DFT results

| compound | system | method | remark | result |
|---|---|---|---|---|
| gas-phase dissociative electron attachment e⁻ + InMe(NH2) → InMe + NH2⁻ | - | B2GP-PLYP-D3(BJ)//ωB97X-D3(BJ) | not checked against measurements | 0 K thermochemical threshold energy 0.93 eV |
| wurtzite aluminium nitride | interstitial H complexed with substitutional O on the N site, charge +1, spin 1/2, about Cs symmetry, nucleus: O with 4 Al at 1.93 to 1.98 Å, part of the defect, 2.32 Å from the atom with the most spin | HSE | this charge is never the stable one | l = 1 component of the spin population in the atom's PAW sphere 0.019 electrons |
| Ge(111) with one H on every top Ge atom after H→I exchange of 2.4 per nm² | reaction H(surface) + HI(g) → I(surface) + H2(g), surface unit cell of 1.25 nm² | RPA@PBEsol//r2SCAN+rVV10 | r2SCAN+rVV10 missed its lab check on metals | cumulative average reaction energy up to this coverage, starting from zero -1.06 eV |
| monoclinic hafnium(IV) oxide | missing O atom complexed with substitutional In on the Hf site, at the O site with 3 Hf neighbors (average distance 2.08 Å), spin moment 0 μB in the -1 charge state and 1 μB in the -2 charge state | HSE06 + one-dimensional multiphonon theory | such values missed their lab check badly, and real capture can be far faster | direct multiphonon electron capture cross-section at room temperature, charge state -1 2e-18 cm²; direct multiphonon electron capture cross-section at 150 K, charge state -1 1.3e-19 cm²; direct multiphonon electron capture cross-section at 450 K, charge state -1 7.9e-18 cm²; Cn (300 K, direct multiphonon capture, defect charge q = -1 before capture) 1.9e-11 cm³/s; local Arrhenius activation energy of the electron-capture cross-section σn at about 300 K, trap charge -1 before capture 0.10 eV |
| (101) face of alpha-cristobalite SiO2 carrying 4.9 hydroxyls per square nanometre as single silanols | N atom (in C2H7NSi; bonded to 2 C and Si; accepting an H bond from O) of the adsorbed product of the step O-SiH(NMe2)2* + H → O-SiH(NMe2)* + HNMe2 (earlier: SiH(NMe2)3 binds at O-H and loses NMe2 as HNMe2), at a coverage of 0.61/nm² | PBEsol ΔSCF on r2SCAN+rVV10 geometries | its lab check passed, but had no case like this; the product may have lower forms | N 1s BE (vs. E_vac of the adsorbate-free surface, one-point calibration to experiment) 404.95 eV |
| 8-formula-unit SrTiO3 perovskite supercell with 4 Ca substituted for Sr | one quasi-random cell, (110) film at -2% biaxial strain, space group Pm | GGA-PBEsol | not checked against measurements; for one orientation of the dopants | in-plane stress (σxx + σyy)/2 (tensile positive) -6.6 GPa |
| 4H-carborundum | interstitial H complexed with a C self-interstitial, 4H polytype, charge -1, C1 symmetry, local vibrational mode: the 4th highest of 7 found about its light atoms, a bend or wag of H across its bond to C | r²SCAN | further local modes may be missing | harmonic vibrational frequency 1089 cm^-1 |
| amorphous In-Ga-Zn-O (In:Ga:Zn = 1:2:1) | O atom (bonded to 1 In and 2 Ga; 1.95 Å from the defect) at interstitial H (charge +1; as a hydroxyl; nearest metals Zn at 2.3 Å, Ga at 2.5 Å, In at 2.7 Å, Zn at 2.8 Å and Ga at 3.0 Å) | r²SCAN | not checked against measurements; a learned potential made the glass; includes a lasting rearrangement of the glass; without the cell's charged background, about 0.2 eV higher per unit of positive charge; with the core hole its sign may differ | initial-state ΔBE(O 1s) vs. the O mean in the defect-free film 0.42 eV; initial-state O 1s core-level shift (CLS) from the same atom's binding energy in the pristine structure 0.07 eV |